Computed values

bixbyite yttrium(III) oxide, Fe-for-Y substitution, charge -2, spin 3/2, on the Y site with 6 O at a mean 2.28 Å, about C1 symmetry, nucleus: Y with 6 O at 2.23 to 2.35 Å, 3.27 Å from the atom with the most spin by DD-PBE0 on HSE06 geometries (remark: hardly checked against measurements for such a metal; the isotropic part lacks core polarization) => isotropic ⁸⁹Y hyperfine coupling a 5.78 MHz, axial ⁸⁹Y hyperfine coupling b (A∥ = a + 2b) 0.29 MHz